Calculated properties

Within LAK on r2SCAN geometries, an O atom (neighbours Zn at 1.85 Å (which has 4 O), Ga at 1.91 Å (5 O), In at 2.21 Å (6 O); 2.18 Å from the defect) at an O vacancy holding one H (charge +1; as H on metal; the missing O was bonded to 1 In, 1 Ga and 2 Zn; nearest metals Ga at 1.9 Å, Zn at 2.1 Å, Zn at 2.5 Å, In at 2.6 Å and Ga at 3.5 Å) in a-InGaZnO4 cooled at a rate of 3 × 10¹² K/s (remark: such values missed their lab check; a learned potential made the glass) is found to have a NQCC C_Q for ¹⁷O of -2.44 MHz and an asymmetry ηQ of the quadrupole coupling tensor of 0.41.